DFT results

We ran vdW-DF2 on an In<sub>Sn</sub> center (next to 1 Ge and 3 Sn) in SnGe<sub>2</sub> (Cm, No. 8) (1 out of 12) (remark: doubtful: the average over energy may be far from the value at the Fermi level itself, and can even change the other way) and found that its density of states within about 0.4 eV of the Fermi energy is 0.113 states/eV per atom.
We ran rMS-RPBEl on a neutral Nb vacancy in Ta3NbP4 (Imm2) (32-atom cell) and found that its density of states within about 0.4 eV of the Fermi energy is 0.356 states/eV per atom.
When a Br<sub>Se</sub> center in V<sub>2</sub>Se (P4/nmm, No. 129) (1 out of 8) is calculated with r2SCAN+D3(BJ), the density of states within about 0.4 eV of the Fermi energy is 0.761 states/eV per atom.
We ran DFT-PBEsol on a Ni<sub>Cu</sub> center in CuPSe (Pnma, No. 62) (1 out of 8) and found that its density of states within about 0.4 eV of the Fermi energy is 0.292 states/eV per atom.
We ran DFT (LDA) on a Ge<sub>Ga</sub> center in BaZn<sub>3</sub>Ga<sub>4</sub> (P4/mmm, No. 123) (1 out of 16) and found that its density of states within about 0.4 eV of the Fermi energy is 0.359 states/eV per atom.
When Co<sub>3</sub>Sn<sub>7</sub> (Im-3m, No. 229) is calculated with MS0, the density of states within about 0.4 eV of the Fermi energy is 0.425 states/eV per atom.
When a Co<sub>Ni</sub> center (next to 3 B and 10 Ni) in Ni<sub>3</sub>B (P1, No. 1) (1 out of 24) is calculated with DFT-r2SCAN (remark: doubtful: the cells may differ in a second way, such as a distortion that only some of them made, so their differences needn't come from the stated change), the density of states within about 0.4 eV of the Fermi energy is 0.763 states/eV per atom, the spin polarisation in the vicinity of the Fermi level is -8.42 %, the total spin moment per cell is 2.287 μ_B and the maximum atom-resolved spin moment is 1.644 μ_B.
When a Ga<sub>Au</sub> center in Au (I4/mmm, No. 139) (1 out of 36) is calculated with PBEsol+D3(BJ), the density of states within about 0.4 eV of the Fermi energy is 0.271 states/eV per atom.
When Nb<sub>11</sub>W<sub>5</sub> (Pm-3m, No. 221) is calculated with r2SCAN+SOC, the density of states within about 0.4 eV of the Fermi energy is 0.990 states/eV per atom.
We ran MS-B86bl on a Bi<sub>Ta</sub> center (site 2 of 2) in Ta<sub>2</sub>WMoN<sub>4</sub> (P2/m, No. 10) (1 out of 8) and found that its density of states within about 0.4 eV of the Fermi energy is 0.384 states/eV per atom.
When a neutral Bi-on-Te antisite (next to 1 Bi and 5 In) in In3BiTe4 (I4/mmm) (32-atom cell) is calculated with DFT-PBEsol, the density of states within about 0.4 eV of the Fermi energy is 0.457 states/eV per atom.
When a Co<sub>Pt</sub> center in TaPt (P4/nmm, No. 129) (1 out of 16) is calculated with DFT-r2SCAN, the density of states within about 0.4 eV of the Fermi energy is 0.473 states/eV per atom.
When a Cl<sub>O</sub> center (site 1 of 2) in 6H-BaRuO<sub>3</sub> (P6<sub>3</sub>/mmc, No. 194) (1 out of 18) is calculated with optB88-vdW, the density of states within about 0.4 eV of the Fermi energy is 0.696 states/eV per atom.
We ran r2SCAN+rVV10 on TaRh7 (Fm-3m) and found that its density of states within about 0.4 eV of the Fermi energy is 0.997 states/eV per atom.
We ran WC on a neutral Pd vacancy (4-fold site) in La2Pd3TiGe4 (P-4m2) (30-atom cell) and found that its density of states within about 0.4 eV of the Fermi energy is 0.553 states/eV per atom.
We ran DFT-PBEsol on Nb<sub>24</sub>Al<sub>27</sub>Co (R-3m, No. 166) and found that its density of states within about 0.4 eV of the Fermi energy is 0.576 states/eV per atom.
We ran r2SCAN+rVV10+SOC on a V<sub>Ir</sub><sup>0</sup> center (site 3 of 3) in Y<sub>2</sub>Ir<sub>4</sub>GaGe<sub>3</sub> (P-4m2, No. 115) (30-atom simulation cell) and found that its density of states within about 0.4 eV of the Fermi energy is 0.444 states/eV per atom.
We ran DFT-HSE06 on La2ScIr4Sb3 (C222) and found that its density of states within about 0.4 eV of the Fermi energy is 0.397 states/eV per atom.
We ran r2SCAN+SOC on MoNb4CN4 (#156) and found that its density of states within about 0.4 eV of the Fermi energy is 0.167 states/eV per atom.
We ran r2SCAN+SOC on Ba<sub>3</sub>Pd<sub>7</sub>In<sub>2</sub> (C2/m, No. 12) and found that its density of states within about 0.4 eV of the Fermi energy is 0.419 states/eV per atom.
We ran AM05 on rock-salt InTe and found that its density of states within about 0.4 eV of the Fermi energy is 0.447 states/eV per atom.
We ran r2SCAN+rVV10 on TiMo<sub>2</sub>NbTe<sub>4</sub>Se<sub>4</sub> (Pm, No. 6) and found that its density of states within about 0.4 eV of the Fermi energy is 0.590 states/eV per atom and its energy of mixing ΔE<sub>mix</sub> (reference states: TiMo<sub>2</sub>NbSe<sub>8</sub> and TiMo<sub>2</sub>NbTe<sub>8</sub>, both in space group Pmm2) is 3.999 meV/atom.
We ran DFT (LDA) on a neutral Sc interstitial in Sc8C3Se3O (R-3m) (30-atom cell) and found that its density of states within about 0.4 eV of the Fermi energy is 0.442 states/eV per atom.
We ran DFT-HSE06 on Ti<sub>2</sub>CSb (R-3m, No. 166) and found that its density of states within about 0.4 eV of the Fermi energy is 0.632 states/eV per atom.
We ran DFT-HSE06 on a H<sub>i</sub><sup>0</sup> center in Ti<sub>3</sub>Cr<sub>2</sub>Si<sub>3</sub> (P6<sub>3</sub>/mcm, No. 193) (32-atom simulation cell) (remark: doubtful: the average over energy may be far from the value at the Fermi level itself, and can even change the other way) and found that its density of states within about 0.4 eV of the Fermi energy is 0.455 states/eV per atom.
When an Al<sub>La</sub><sup>0</sup> center in La<sub>2</sub>Ag<sub>3</sub>GaAl<sub>4</sub> (P-4m2, No. 115) (30-atom simulation cell) is calculated with DFT-PBEsol, the density of states within about 0.4 eV of the Fermi energy is 0.458 states/eV per atom.
We ran rev-vdW-DF2 on a Na<sub>Zr</sub> center in ordered Hf<sub>0.5</sub>Zr<sub>0.5</sub>B<sub>2</sub> (P6/mmm, No. 191) (1 out of 4) and found that its density of states within about 0.4 eV of the Fermi energy is 0.144 states/eV per atom.
When a Ti<sub>Ru</sub><sup>0</sup> center in Ti<sub>2</sub>VRuO<sub>6</sub> (R3, No. 146) (40-atom simulation cell) is calculated with DFT-r2SCAN, the density of states within about 0.4 eV of the Fermi energy is 0.427 states/eV per atom, the spin polarisation in the vicinity of the Fermi level is 37.84 %, the total spin moment per cell is 11.92 μ_B and the maximum atom-resolved spin moment is 1.993 μ_B.
We ran rev-vdW-DF2 on a neutral Si vacancy (next to 3 C) in Si5C2Sn3 (Cm) (30-atom cell) and found that its density of states within about 0.4 eV of the Fermi energy is 0.262 states/eV per atom.
We ran r2SCAN+SOC on a V<sub>Sr</sub><sup>0</sup> center (next to 4 Pd, 6 Sr and 3 Zn) in Sr<sub>4</sub>PdZn<sub>3</sub> (Pmm2, No. 25) (32-atom simulation cell) and found that its density of states within about 0.4 eV of the Fermi energy is 0.644 states/eV per atom.
We ran DFT-PBEsol on MgHf4Zr5 (P4/mmm) and found that its density of states within about 0.4 eV of the Fermi energy is 1.229 states/eV per atom.
We ran DFT-HSE06 on a neutral Ti-on-Ta antisite in Sr2TiTaO6 (Fm-3m) (40-atom cell) and found that its density of states within about 0.4 eV of the Fermi energy is 0.169 states/eV per atom.